DFT results

At the HSE level, the (100) surface of TiBi2 (Fddd) (7.2 Å film) shows a WF of 4.31 eV.

At the LDA level, the (1 0 0) facet of SrMgHfPt2 (I-4m2, tetragonal) (thickness t = 6.5 Å) shows a WF of 3.11 eV.

According to sX-LDA, tin monoxide (P2_12_12_1, orthorhombic) has a calculated minimum direct band gap of 1.162 eV. When SnO (P4/nmm) is measured, the smallest direct gap is 2.27 eV.

According to HSE12, Na substituting for Ba (8-fold site) in Ba3Sn2O7 (P2/m) (1 in 6) has a calculated largest energy gap near the Fermi level of 2.791 eV, a calculated energy gap between occupied and unoccupied states of 0.000 eV, a cell spin magnetic moment of 1 μB and a largest atomic spin magnetic moment of 0.395 μB.

At the GGA-PBEsol level, the (1 0 1) facet of Nb5W4Al (P4/mmm, tetragonal) (thickness t = 9.5 Å) shows a DOS within ~0.2 eV of E_F of 0.878 states/eV per atom.

According to r²SCAN, InMnF3 (Ama2) (remark: not the ground state) has an atomic volume of 18.4 Å³ per atom.

At the GGA-PBEsol level, a neutral Cu antisite on the Ga site (Cu_Ga) (8-fold site) in Ir4CuGa3 (I4/mmm, tetragonal) (pure-element reservoirs, 32-atom supercell) shows a formation energy E_f of 1.69 eV.

At the HISS+SOC level, the (110) surface of Zr3Au (P4/mmm) (4.5 Å film) (remark: doubtful: it includes the strain energy of another functional's geometry) shows a surface energy per unit area of 1.65 J m-2.

At the HSE12 level, the (10-10) surface of MgAu4CuAl2 (R-3m) (5.1 Å film) (remark: doubtful: the cells may differ in a second way, such as a distortion that only some of them made, so their differences needn't come from the stated change) shows a WF of 4.44 eV.

At the GGA-PBEsol level, the (1 0 0) facet of PbClI (P4/nmm, tetragonal) (thickness t = 9.5 Å) shows an electron affinity χ of 3.94 eV.

According to PET-OMat-S (machine-learned potential), YNi6Ge6 (P6/mmm, hexagonal) (remark: without LO-TO splitting) has a highest phonon wavenumber at q = 0 (without LO–TO splitting) of 303 1/cm.

According to r²SCAN, Pb replacing Ge (Pb_Ge) (next to 3 S and 3 Te) in SnGe2STe2 (P3m1, trigonal) (1/8 substitution) has an energy of substitution of -0.82 eV.

According to r²SCAN, neutral N in an interstitial position (N_i) in Sc3AgIn2 (P4/mmm, tetragonal) (cell size N_atoms = 24) has a maximum atomic displacement in the host lattice of 0.338 Å.

According to r2SCAN+D3(BJ), a sheet of Hf2TaS4Se2 (C2/m) (1 layer) has a mean nearest-neighbour distance of 2.528 Å, a thickness between the outermost atoms of 3.259 Å, a unit-cell parameter a of 3.574 Å and a b-axis lattice constant of 18.60 Å.

At the HSE06+D3(BJ) level, a sheet of MoReS3Se (P2/m) (4 layers) shows a calculated E_g of 0.00 eV.

At the r²SCAN level, a (11-20) film of YTlGeBr6 (about 14 Å thick (on the ordered crystal's own axes)) shows an electron affinity χ of 3.08 eV.